Simulation summary

crystal & case & method & remark & A_iso(⁶⁹Ga) [MHz] & Ga-69 dipolar hyperfine constant A_dip (A∥ = A_iso + 2A_dip) [MHz] \\
\hline
monoclinic gallium oxide & Ge–Be defect pair (Ge_Ga–Be_Ga), charge +1, spin 1/2, on the Ga site with 4 O at a mean 1.84 Å and the Ga site with 4 O at a mean 1.84 Å, about C1 symmetry, nucleus: Ga with 6 O at 1.94 to 2.09 Å, 4.17 Å from the atom with the most spin & DD-PBE0 on HSE06 geometries & the isotropic part lacks core polarization & -3.85 & 0.22 \\
alpha-gallium nitride & Mn–Be defect pair (Mn_Ga–Be_Ga), charge -1, spin 2, about Cs symmetry, nucleus: Ga with 4 N at 1.94 to 1.97 Å, 3.1 Å from the atom with the most spin, mean of 2 alike & PBEsol on HSE06 geometries & the isotropic part lacks core polarization & 26.7 & 1.24 \\